Computed values

Formula, Space group, System, Functional, Remark, Formation energy [eV]
Mg3Cd3STe5, P3m1, "neutral Cd self-interstitial (Cd_i), 48-atom host supercell, chemical potentials taken from the elemental phases", r2SCAN-L, doubtful: it includes the strain energy of another functional's geometry, 1.56